- ZrO2 with the monoclinic P21/c structure, Ba acceptors on 9.38% of the cation sublattice, O-site vacancies (4.69%) providing charge compensation, zero stress, one Zr29Ba3O61 special quasirandom structure (SQS): HSE (remark: not checked against measurements) calculated VBM–CBM gap (counting any defect levels) 5.2 eV
- Si (P63/mmc), extrinsic stacking fault on (0001): r²SCAN (remark: not checked against measurements) planar fault energy -107 mJ/m², unrelaxed fault energy -101 mJ/m²
- 5-layer stack of BN in Ab Bc Ab Ca Ac stacking, sites labeled bottom to top, uppercase for anions and lowercase for cations: LDA (remark: not checked against measurements) vertical distance between the adjacent surface atomic planes of layers 1 and 2, counted from the bottom 3.226 Å, vertical distance between the adjacent surface atomic planes of layers 2 and 3, counted from the bottom 3.232 Å, vertical distance between the adjacent surface atomic planes of layers 3 and 4, counted from the bottom 3.228 Å, vertical distance between the adjacent surface atomic planes of layers 4 and 5, counted from the bottom 3.248 Å
- TaCp(CO)3 adsorbed on Si-terminated TaSi2(10-12): r²SCAN+rVV10//rev-vdW-DF2 (remark: the same calculation in rev-vdW-DF2 missed its lab check; the surface itself rearranges) formation energy taking Ta(s), CH4(g), H2O(g) and H2(g) as the reference states 10.10 eV
- Y3AlC (Pm-3m, No. 221), geometry optimized at the r²SCAN level: PBEsol + Boltzmann transport with a constant mean free path (remark: the same calculation in r2SCAN missed its lab check; its Fermi surface is small, so slight doping could change this greatly) ordinary Hall coefficient R_0 in the weak-field limit at 295 K (negative for electron-like carriers) -85.9 ×10⁻¹⁰ m³/C
- gaseous SiCl3(OMe)⁺, doublet, cation of: trichloro(methoxy)silane: ωB97X-D3(BJ) max. bond angle Cl-Si-O 107 deg
- amorphous In-Ga-Zn oxide (In:Ga:Zn = 3:1:2), Ga atom (bonded to 4 O at 1.80 to 1.86 Å), defect-free, quenched sample 3: HSE06 on r²SCAN geometries (remark: such values missed their lab check; a learned potential made the glass) C_Q(⁷¹Ga) -11.2 MHz
- low quartz (silica), pair made of zirconium incorporated on the silicon sublattice and a vacancy on the oxygen sublattice, q = 0: r²SCAN (remark: such values missed their lab check; the frozen core may make Si's shifts 10 to 20% too large) Si 2p binding energy shift relative to defect-free bulk in the initial-state approximation (single atom 2.1 Å from the defect centre) -0.97 eV, Si 2p binding energy shift relative to defect-free bulk in the initial-state approximation (single atom 3.4 Å from the defect centre) -0.17 eV, Si 2p binding-energy shift from the defect-free crystal in the initial-state approximation (average of 2 atoms 3.8 Å from the defect center) -0.16 eV
- amorphous ternary oxide containing gallium and zinc in a mole ratio of 1 to 2, Ga atom (bonded to 4 O at 1.82 to 1.90 Å), quenched structure 1, no defects: r²SCAN (remark: such values missed their lab check; a learned potential made the glass) C_Q(⁷¹Ga) -10.1 MHz, asymmetry parameter of the nuclear quadrupole interaction 0.73
- amorphous ternary oxide containing indium and zinc in a mole ratio of 1 to 1, O atom (bonded to 4 In and 1 Zn; to 3 In and 1 Zn without the defect; 1.66 Å from the defect) at an O vacancy (charge +2; the missing O was bonded to 2 In and 1 Zn; nearest metals In at 2.1 Å, Zn at 2.2 Å, In at 2.3 Å, Zn at 2.9 Å and In at 2.9 Å): r²SCAN (remark: such values missed their lab check; a learned potential made the glass) ¹⁷O quadrupole coupling constant (C_Q) -1.72 MHz, asymmetry parameter of the nuclear quadrupole interaction 0.60
- hydroxylated anatase TiO2(001), with 4.7 terminal OH per nm², etch step *Ti + *OH + HF(g) + H2O(g) → *Ti-F + H2O(g) + H2O(g) (HF turning OH into H2O, with H2O as the proton's relay), 1.28 nm² supercell: transition-state theory on HSE06-D3(BJ)//r²SCAN+rVV10 (remark: not checked against measurements; the products lie above the transition state) base-10 logarithm of the forward rate constant in s⁻¹ at 25 °C, with the adsorbed state as the initial state 1.3, base-10 logarithm of the forward rate constant in s⁻¹ at 250 °C, with the adsorbed state as the initial state 6.0, base-10 logarithm of the forward rate constant in s⁻¹ at 600 °C, with the adsorbed state as the initial state 8.5
- SrTiO3 perovskite, coherent (111) epilayer on SrMoO3 substrate, SG P1: LDA (remark: not checked against measurements; functionals give different space groups) ΔE_strain relative to the unstrained structure 34.5 meV per formula unit, ⟨σ_∥⟩ (tension positive) 5.7 GPa, applied biaxial strain (positive for tension) 1.70 %